DFT results

[DFT (LDA)] In4GaAlAs6 in P3m1, Si substituting for In (site 3 of 4), 1 in 12: energy of substitution = 0.79 eV
[vdW-DF] NiFeSb in R3m, #160, Ag on the Ni site, sublattice concentration 1/8 (remark: doubtful: it includes the strain energy of another functional's geometry): energy of substitution = 1.60 eV